Task: estimate the PET-MAD-S 1.6 (machine-learned potential) result for MoV$_{9}$ in C2/m.
Answer: volume per atom 13.7 Å3/atom

Q: What does MACE-MPA-0 (machine-learned potential) give for PdPt3Te7Se in P1?
A: The volume per atom is 24.5 Å3/atom.

Q: What does DFT-PBEsol give for U$_{2}$CaSrO$_{8}$ in P2/m?
A: The volume per atom is 13.0 Å3/atom.

Q: What does DFT (LDA) give for NbTeSe in Cm?
A: The volume per atom is 23.0 Å3/atom.